{"compound": "surface reaction PF2* → PF* + F* on the Ni-terminated δ-Ni2Si(100) surface (axes b < a < c)", "method": "RPBE//rev-vdW-DF2", "intrinsic activation energy of the surface step, from the adsorbed reactant [eV]": 1.04}
{"compound": "surface reaction SiI2CH3(ad) → CH3(ad) + SiI2(ad) on Si-terminated MoSi2(10-11) (hexagonal phase)", "method": "rev-vdW-DF2", "remark": "this method missed its lab check; the surface itself rearranges", "intrinsic activation energy of the surface step, from the adsorbed reactant [eV]": 1.77}
{"compound": "cyclo[CH2CH2CH2CH2CH]* → cyclo[CH2CH2CH2CHCH]* + H* on Rh(211)", "method": "RPBE//rev-vdW-DF2", "intrinsic activation energy of the surface step, from the adsorbed reactant [eV]": 0.08}
{"compound": "BCl* dissociation to B* and Cl* on the Mo(321) surface", "method": "optB88-vdW//rev-vdW-DF2", "remark": "the same calculation in rev-vdW-DF2 missed its lab check", "intrinsic activation energy of the surface step, from the adsorbed reactant [eV]": 0.02}
{"compound": "cyclo[CH(SiI2)CHCHCHCH](ad) → C5H5(ad) + SiI2(ad) step on the Si termination of C49-TiSi2(021) (unit cell with a < c < b)", "method": "RPBE//rev-vdW-DF2", "intrinsic activation energy of the surface step, from the adsorbed reactant [eV]": 0.64}
{"compound": "the reaction AlHCl2* → AlCl2* + H* on Al/Ir-terminated IrAl(110)", "method": "rev-vdW-DF2", "remark": "this method missed its lab check; a bond is so stretched that an adsorbate may be little more than its pieces", "intrinsic activation energy of the surface step, from the adsorbed reactant [eV]": 0.19}
{"compound": "surface decomposition of SiBr3N(CH3)2* to SiBr2N(CH3)2* + Br* on the Si termination of TaSi2(10-12)", "method": "rev-vdW-DF2", "remark": "this method missed its lab check", "intrinsic activation energy of the surface step, from the adsorbed reactant [eV]": 0.37, "transition-state energy relative to the gas-phase reactant [eV]": -0.43}
{"compound": "elementary step CH3NH2* + * → CH2NH2* + H* on W(110)", "method": "optB88-vdW//rev-vdW-DF2", "remark": "the same calculation in rev-vdW-DF2 missed its lab check", "intrinsic activation energy of the surface step, from the adsorbed reactant [eV]": 0.79, "transition-state energy relative to the gas-phase reactant [eV]": -0.61}
{"compound": "elementary step CH2NCH* → CH2* + HCN* on HfN(100) with mixed Hf/N termination", "method": "optB88-vdW//rev-vdW-DF2", "remark": "the same calculation in rev-vdW-DF2 missed its lab check; the program warned about an electronic state", "intrinsic activation energy of the surface step, from the adsorbed reactant [eV]": 0.75}
{"compound": "CH3C(CH)CH3* → CH3C(C)CH3* + H* on the Mo/N-terminated β-Mo2N(001) surface", "method": "optB88-vdW//rev-vdW-DF2", "remark": "the same calculation in rev-vdW-DF2 missed its lab check", "intrinsic activation energy of the surface step, from the adsorbed reactant [eV]": 0.22}
{"compound": "surface reaction CH3CHCH2* → CH3CHCH* + H* on the Si-terminated IrSi(011) surface (axes b < a < c)", "method": "RPBE//rev-vdW-DF2", "intrinsic activation energy of the surface step, from the adsorbed reactant [eV]": 0.77, "transition-state energy relative to the gas-phase reactant [eV]": 0.53}
{"compound": "surface reaction TaI2(a) → TaI(a) + I(a) on the N termination of ε-TaN(10-11)", "method": "r2SCAN+rVV10//rev-vdW-DF2", "remark": "the same calculation in rev-vdW-DF2 missed its lab check", "intrinsic activation energy of the surface step, from the adsorbed reactant [eV]": 0.11}
{"compound": "elementary step CH3N(C)CH2CH2N(C)CH2* → CH3N(C)CH2CH2NC* + CH2* on CoAl(110) with mixed Al/Co termination", "method": "optB88-vdW//rev-vdW-DF2", "remark": "the same calculation in rev-vdW-DF2 missed its lab check", "intrinsic activation energy of the surface step, from the adsorbed reactant [eV]": 0.83}
{"compound": "elementary step CHCN* + * → CH* + CN* on Si-terminated NiSi2(111)", "method": "RPBE//rev-vdW-DF2", "intrinsic activation energy of the surface step, from the adsorbed reactant [eV]": 1.80}
{"compound": "elementary step Al(CH3)2Cl2* → Al(CH3)Cl2* + CH3* on Al3Sc(111) with mixed Al/Sc termination", "method": "rev-vdW-DF2", "remark": "this method missed its lab check; a lower path, on which other bonds change too, may exist; only an estimate, as no saddle converged", "intrinsic activation energy of the surface step, from the adsorbed reactant [eV]": 0.85}
{"compound": "the reaction Al(CH3CH(CH3)O)(N(CH3)2)* → Al(CH3CH(CH3)O)* + N(CH3)2* on Al-terminated γ-TiAl(110)", "method": "optB88-vdW//rev-vdW-DF2", "remark": "the same calculation in rev-vdW-DF2 missed its lab check", "intrinsic activation energy of the surface step, from the adsorbed reactant [eV]": 1.08}